First-principles data

Within r2SCAN, a Ga atom (bonded to 4 O; 2.31 Å from the defect) at interstitial H (charge -1; as a hydroxyl; nearest metals Ga at 2.3 Å, In at 2.5 Å, In at 2.8 Å, In at 3.1 Å and In at 3.4 Å) in amorphous In-Ga-O with In:Ga = 1:1 (remark: not checked against measurements; a learned potential made the glass; metals trap two of the electrons, and in HSE06 such forms are almost never as stable as charge +1; includes a lasting rearrangement of the glass; without the cell's charged background, about 0.2 eV higher per unit of positive charge; with the core hole its sign may differ) is found to have an initial-state gallium 1s core-electron binding energy minus its mean value in the film without defects of 0.16 eV and a Ga 1s binding energy shift in the initial-state approximation, relative to the same atom without the defect of 0.32 eV.

A Ga atom (with a share of the trapped electrons; neighbours O at 1.87, 1.87 and 1.92 Å; nearest metal Zn at 2.33 Å; 3.32 Å from the defect) at interstitial H (charge -1; as a hydroxyl; nearest metals In at 2.6 Å, In at 2.6 Å, In at 3.2 Å, Ga at 3.3 Å and Zn at 3.7 Å) in amorphous indium gallium zinc oxide with an atomic ratio of In:Ga:Zn = 3:1:1 was studied in r2SCAN (remark: not checked against measurements; a learned potential made the glass; metals trap two of the electrons, and in HSE06 such forms are almost never as stable as charge +1; without the cell's charged background, about 0.2 eV higher per unit of positive charge; with the core hole its sign may differ), where its initial-state gallium 1s core-electron binding energy minus its mean value in the film without defects equals -0.34 eV and its Ga 1s binding energy shift in the initial-state approximation, relative to the same atom without the defect equals -0.38 eV.

Within r2SCAN, a Ga atom (bonded to 4 O; 3.95 Å from the defect) at an O vacancy holding one H (charge -1; as H on metal; the missing O was bonded to 3 Ga; nearest metals In at 1.6 Å, Zn at 1.7 Å, In at 2.6 Å, Ga at 2.7 Å and Zn at 3.9 Å) in amorphous In-Ga-Zn oxide (In:Ga:Zn = 1:2:1) (remark: not checked against measurements; a learned potential made the glass; metals trap two of the electrons, and in HSE06 such forms are almost never as stable as charge +1; without the cell's charged background, about 0.2 eV higher per unit of positive charge; with the core hole its sign may differ) is found to have an initial-state gallium 1s core-electron binding energy minus its mean value in the film without defects of 0.28 eV and a Ga 1s binding energy shift in the initial-state approximation, relative to the same atom without the defect of 0.03 eV.

A Ga atom (bonded to 4 O; 2.87 Å from the defect) at an O vacancy (charge +2; the missing O was bonded to 1 Ga and 2 Zn; nearest metals Zn at 2.0 Å, Zn at 2.0 Å, Ga at 2.6 Å, Ga at 2.9 Å and In at 3.7 Å) in amorphous InGaZnO4 was studied in r2SCAN (remark: not checked against measurements; a learned potential made the glass; includes a lasting rearrangement of the glass; without the cell's charged background, about 0.2 eV higher per unit of positive charge; with the core hole its sign may differ), where its initial-state gallium 1s core-electron binding energy minus its mean value in the film without defects equals 0.12 eV and its Ga 1s binding energy shift in the initial-state approximation, relative to the same atom without the defect equals 0.40 eV.

Within r2SCAN, a Ga atom (bonded to 4 O; 3.09 Å from the defect) at an O vacancy (charge +2; the missing O was bonded to 3 In and 1 Zn; nearest metals Zn at 2.1 Å, In at 2.2 Å, In at 2.8 Å, In at 2.9 Å and Ga at 3.1 Å) in amorphous indium gallium zinc oxide with an atomic ratio of In:Ga:Zn = 2:1:1 (remark: not checked against measurements; a learned potential made the glass; includes a lasting rearrangement of the glass; without the cell's charged background, about 0.2 eV higher per unit of positive charge; with the core hole its sign may differ) is found to have an initial-state gallium 1s core-electron binding energy minus its mean value in the film without defects of -0.20 eV and a Ga 1s binding energy shift in the initial-state approximation, relative to the same atom without the defect of -0.37 eV.

A Ga atom (bonded to 5 O; 3.19 Å from the defect) at interstitial H (charge -1; as H on metal; nearest metals In at 1.7 Å, Ga at 1.9 Å, Zn at 2.9 Å, Ga at 3.0 Å and Ga at 3.2 Å) in amorphous indium gallium zinc oxide with an atomic ratio of In:Ga:Zn = 3:1:2 was studied in r2SCAN (remark: not checked against measurements; a learned potential made the glass; usually not the lowest form at this charge; without the cell's charged background, about 0.2 eV higher per unit of positive charge; with the core hole its sign may differ), where its initial-state gallium 1s core-electron binding energy minus its mean value in the film without defects equals 0.22 eV and its Ga 1s binding energy shift in the initial-state approximation, relative to the same atom without the defect equals -0.14 eV.

A Ga atom (bonded to 4 O; 3.93 Å from the defect) at an O vacancy (charge 0; the missing O was bonded to 2 Ga; nearest metals Ga at 1.3 Å, Ga at 1.6 Å, Ga at 3.0 Å, Ga at 3.5 Å and Ga at 3.7 Å) in glassy Ga2O3 was studied in r2SCAN (remark: not checked against measurements; a learned potential made the glass; includes a lasting rearrangement of the glass; with the core hole its sign may differ), where its initial-state gallium 1s core-electron binding energy minus its mean value in the film without defects equals -0.09 eV and its Ga 1s binding energy shift in the initial-state approximation, relative to the same atom without the defect equals -0.14 eV.

Within r2SCAN, a Ga atom (neighbours O at 1.84, 1.84, 1.86 and 1.89 Å; nearest metal In at 2.99 Å) in amorphous indium gallium zinc oxide with an atomic ratio of In:Ga:Zn = 4:2:3 (defect-free, quenched sample 1) (remark: not checked against measurements; a learned potential made the glass) is found to have an initial-state gallium 1s core-electron binding energy minus its mean value in the film without defects of 0.13 eV.

Within r2SCAN, a Ga atom (bonded to 4 O; 3.53 Å from the defect) at interstitial H (charge -1; as H on metal; nearest metals Zn at 1.7 Å, In at 1.9 Å, Zn at 3.2 Å, Ga at 3.3 Å and Ga at 3.3 Å) in amorphous indium gallium zinc oxide with an atomic ratio of In:Ga:Zn = 1:1:2 (remark: not checked against measurements; a learned potential made the glass; usually not the lowest form at this charge; without the cell's charged background, about 0.2 eV higher per unit of positive charge; with the core hole its sign may differ) is found to have an initial-state gallium 1s core-electron binding energy minus its mean value in the film without defects of -0.09 eV and a Ga 1s binding energy shift in the initial-state approximation, relative to the same atom without the defect of -0.13 eV.

Within r2SCAN, a Ga atom (bonded to 5 O; 2.33 Å from the defect) at interstitial H (charge -1; as a hydroxyl; nearest metals Ga at 2.3 Å, In at 2.4 Å, In at 2.6 Å, Zn at 2.7 Å and In at 2.9 Å) in amorphous indium gallium zinc oxide with an atomic ratio of In:Ga:Zn = 2:1:2 (remark: not checked against measurements; a learned potential made the glass; metals trap two of the electrons, and in HSE06 such forms are almost never as stable as charge +1; without the cell's charged background, about 0.2 eV higher per unit of positive charge; with the core hole its sign may differ) is found to have an initial-state gallium 1s core-electron binding energy minus its mean value in the film without defects of 0.10 eV and a Ga 1s binding energy shift in the initial-state approximation, relative to the same atom without the defect of 0.25 eV.

Within r2SCAN, a Ga atom (bonded to 4 O; 2.68 Å from the defect) at interstitial H (charge -1; as a hydroxyl; nearest metals Ga at 2.7 Å, In at 2.7 Å, In at 2.8 Å, In at 2.9 Å and In at 3.1 Å) in amorphous indium gallium zinc oxide with an atomic ratio of In:Ga:Zn = 2:2:1 (remark: not checked against measurements; a learned potential made the glass; metals trap two of the electrons, and in HSE06 such forms are almost never as stable as charge +1; without the cell's charged background, about 0.2 eV higher per unit of positive charge; with the core hole its sign may differ) is found to have an initial-state gallium 1s core-electron binding energy minus its mean value in the film without defects of 0.28 eV and a Ga 1s binding energy shift in the initial-state approximation, relative to the same atom without the defect of 0.15 eV.

A Ga atom (bonded to 5 O; 2.06 Å from the defect) at an O vacancy holding one H (charge +1; as H on metal; the missing O was bonded to 1 In and 2 Ga; nearest metals Ga at 2.1 Å, Ga at 2.5 Å, In at 3.1 Å, Ga at 3.2 Å and Ga at 3.6 Å) in amorphous In-Ga-O with In:Ga = 2:1 was studied in r2SCAN (remark: not checked against measurements; a learned potential made the glass; without the cell's charged background, about 0.2 eV higher per unit of positive charge; with the core hole its sign may differ), where its initial-state gallium 1s core-electron binding energy minus its mean value in the film without defects equals 0.06 eV and its Ga 1s binding energy shift in the initial-state approximation, relative to the same atom without the defect equals 0.20 eV.